{"compound": "tetragonal dicopper trioxide", "space_group": "I4̄m2", "method": "r2SCAN", "remark": "the magnetic order is undecided", "maximum magnetic moment on an individual atom [μB]": 0.34, "magnetization [T]": 0.00, "lowest energy among non-FM spin configurations, referenced to FM [meV per magnetic atom]": -3}
{"compound": "orthorhombic strontium tellurite", "space_group": "Pnnm", "system": "temperature: 300", "method": "r2SCAN", "r2SCAN BTE 4ph share of heat-carrying phonon scattering at T = 300 K [%]": 42.1, "r2SCAN BTE mean free path Λ50 at 50% thermal conductivity accumulation at 300 K [nm]": 3.4}